DFT results

r2SCAN+SOC run on BaPtSr (P3m1), neutral vacant Ba site, 27-atom cell, from the pure elements (remark: doubtful: it includes the strain energy of another functional's geometry) finished: defect formation energy = 2.6 eV
r²SCAN run on NbNiSi (Imma), neutral vacant Ni site, 36-atom cell, from the pure elements finished: defect formation energy = 2.3 eV
LDA run on AlSb₂Y₆ (P-62m), neutral Al antisite on the Sb site, 27-atom cell, from the pure elements (remark: doubtful: it includes the strain energy of another functional's geometry) finished: defect formation energy = 2.0 eV
HSE06 run on Ge₃SeSn₂Te₄ (Cm), neutral vacant Te site (site 3 of 4), 30-atom cell, from the pure elements (remark: doubtful: it includes the strain energy of another functional's geometry) finished: defect formation energy = 2.2 eV
PBEsol run on F₄H₄O₂RbV (C2/c), neutral vacant F site (site 2 of 2), 24-atom cell, from the pure elements finished: defect formation energy = 5.2 eV
PBEsol run on Al₃GaIn₄N₈ (Cm), neutral vacant N site (site 6 of 8), 32-atom cell, from the pure elements finished: defect formation energy = 1.7 eV
PBEsol run on As₃BGa₂ (I-4m2), neutral As antisite on the B site, 54-atom cell, from the pure elements (remark: doubtful) finished: defect formation energy = 0.1 eV
PBEsol run on Al₁₀CuMo₄Ni (Pmmm), neutral vacant Al site (next to 8 Al and 4 Mo), 32-atom cell, from the pure elements finished: defect formation energy = 2.5 eV
optB88-vdW run on BiO₈Sc₂W (Cmmm), neutral Bi antisite on the Sc site, 24-atom cell, from the pure elements (remark: doubtful: it includes the strain energy of another functional's geometry) finished: defect formation energy = 7.2 eV
PBEsol run on Y2NiGe3 (P6/mmm), neutral Ge vacancy, 24-atom cell, from the pure elements finished: defect formation energy = 2.0 eV
PET-OMAD-S (machine-learned potential) run on ZrAuAl2 (P4/mmm), neutral Al-on-Au antisite, 32-atom cell, from the pure elements finished: defect formation energy = 0.0 eV
PET-OMat-S+D3(BJ) (machine-learned potential) run on Hf₅S₆Se₂Te₂ (Cm), neutral vacant S site (site 3 of 6), 30-atom cell, from the pure elements finished: defect formation energy = 3.9 eV
r²SCAN run on FeLa₂O₆Zn (R-3), neutral Fe antisite on the Zn site, 40-atom cell, from the pure elements finished: defect formation energy = -0.6 eV
PET-OMat-S (machine-learned potential) run on MnFeGe (P-62m), neutral Ge vacancy (next to 6 Fe and 3 Mn), 27-atom cell, from the pure elements (remark: doubtful) finished: defect formation energy = 2.0 eV
HSE06 run on Al₄MgPd₃Y₂ (P-4m2), neutral vacant Al site (site 3 of 3), 30-atom cell, from the pure elements (remark: doubtful: it includes the strain energy of another functional's geometry) finished: defect formation energy = 0.6 eV
PBEsol run on NbSnTiZn (Pmmm), neutral vacant Sn site, 32-atom cell, from the pure elements finished: defect formation energy = 2.9 eV
r2SCAN+rVV10 run on Al₂Co₂Ge (P-3m1), neutral native Co interstitial, 30-atom cell, from the pure elements finished: defect formation energy = -0.9 eV
r²SCAN run on AlPt₆Zr (P4/mmm), neutral Pt antisite on the Zr site, 32-atom cell, from the pure elements finished: defect formation energy = 5.1 eV
PBEsol run on As₆In₈PSb (Fmm2), neutral vacant In site (next to 3 As and 1 Sb), 32-atom cell, from the pure elements (remark: doubtful) finished: defect formation energy = 2.7 eV
r²SCAN run on Al₃Cu₂HfNiSc₂ (Cm), neutral Ni antisite on the Cu site, 27-atom cell, from the pure elements finished: defect formation energy = -0.6 eV
AM05 run on Hf₂Mg₃N₆Ti (C2/m), neutral Mg antisite on the Hf site, 36-atom cell, from the pure elements (remark: doubtful: it includes the strain energy of another functional's geometry) finished: defect formation energy = 5.0 eV
MS-PBEl run on Hf₅Pt₃ (P6₃/mcm), neutral vacant Hf site (5-fold site), 32-atom cell, Hf-rich (remark: doubtful: it includes the strain energy of another functional's geometry) finished: defect formation energy = 3.5 eV
MS-B86bl run on O₄TaV (P2/c), neutral native Ta interstitial, 24-atom cell, from the pure elements (remark: doubtful: it includes the strain energy of another functional's geometry) finished: defect formation energy = 1.9 eV
r2SCAN+rVV10 run on CsF₆LaPb (P3), neutral native La interstitial, 27-atom cell, from the pure elements finished: defect formation energy = -0.6 eV